DFT results

We ran r2SCAN+rVV10 on the band of the bend of OH bonded to Si (mixed with the Si-O stretch of OH bonded to Si; motion of the slab's own bonds; the lower in wavenumber of 2 such; one mode per cell) at the reacting site before the step O-SiMe3* + BCl3 → O-BCl2* + SiMe3Cl (earlier: SiMe3(NMe2) binds at O-H and loses NMe2 as HNMe2) on low-cristobalite SiO2(101) (single-silanol coverage: 4.9 nm⁻²) (A_cell = 1.6 nm²) (remark: such values missed their lab check in r2SCAN+rVV10) and found that its harmonic wavenumber is 885 cm-1.